First-principles data

GGA-PBEsol gives a neutral V_{Al} center in monoclinic AlAu2Pd3 (C2/m) (36-atom cell, μ_i = μ_i(pure element)) a formation energy of 3.34 eV.
r²SCAN+D3(BJ) gives Ta substituting for Nb in NbWMoS6 (P3m1) (1 in 4) (remark: doubtful: the cells may differ in a second way, such as a distortion that only some of them made, so their differences needn't come from the stated change) a ΔE_sub of -0.05 eV.
r2SCAN meta-GGA predicts that a Ga_{B} center in CeCo4B4-type Rh4YB4 (1 in every 16 substituted) has a density of states N(E) averaged over approximately E_F ± 0.4 eV of 0.383 states/eV per atom.
PBEsol+DMFT gives the (100) surface of BaFeRhP2 (I-4m2) (3.8 Å film) a highest long-lived on-site d-electron moment in the paramagnetic (PM) phase of 1.946 μB and a maximum instantaneous local moment of a d shell of 2.340 μB.
r2SCAN meta-GGA gives Sn substituting for Sb in SrBeSbH (P3m1) (1 in 9) a ΔE_sub of 1.75 eV.
GGA-PBEsol predicts that an As_{Te} center (site 3 of 3) in a sheet of Sb4STe5 (1 in every 10 substituted) has a unit-cell parameter a of 4.126 Å, a unit-cell parameter b of 7.165 Å, a thickness between the outermost atoms of 7.303 Å, an average distance from the dopant site to its 6 nearest neighbors of 2.916 Å and a relative change in area per atom of -1.630 %.
HSE06 hybrid DFT gives Ca2ScSbO6 (Fm-3m) a mass per unit volume of 4.486 g/cm3, an average nearest-neighbor distance of 2.132 Å, a unit-cell parameter a of 7.978 Å and an average distance from Ca to its 12 nearest neighbors of 2.821 Å.
r²SCAN+D3(BJ) gives a sheet of MoReS3Se (Cm) (3 layers) (remark: doubtful) a work function of 4.27 eV.
r2SCAN meta-GGA predicts that an Ir_{Sn} center in kesterite SnZnCu2Se4 (I-4) (doped with 12.5% iridium) has a unit-cell parameter a of 5.677 Å, a length of lattice vector c of 11.37 Å, an average distance from the dopant site to its 4 nearest neighbors of 2.394 Å and a relative change in mean atomic volume of -0.925 %.
PET-OMat-S (machine-learned potential) gives rhombohedral InGdS2 (R-3m) a mean atomic volume of 26.6 Å^3/atom.
SOGGA gives alpha-Ta5Si3 (I4/mcm) a density of states N(E) averaged over approximately E_F ± 0.4 eV of 0.379 states/eV per atom.
SevenNet-0 (machine-learned potential) gives a neutral Tl_{Ba} center in hexagonal TlBa2PCl2 (P-6m2) (24-atom cell, μ_i = μ_i(pure element)) a formation energy of 2.27 eV.
MACE-MPA-0 (machine-learned potential) predicts that Nb substituting for W in Ta2W (C2/m) (1 in 12) has a ΔE_sub of 0.18 eV.
EAM (force field) predicts that hexagonal Ni2PdCo3 (P-6m2) has a lowest zone-centre optic mode frequency (negative when imaginary) of 57.33 1/cm.
GGA-PBEsol predicts that the (11-20) surface of Pb4SnS2Se3 (R-3m) (6.4 Å film) has an ionization potential of 4.14 eV.
MS0 gives a Bi_{Sb} center in A15 V3Sb (1 in every 8 substituted) a density of states N(E) averaged over approximately E_F ± 0.4 eV of 0.606 states/eV per atom.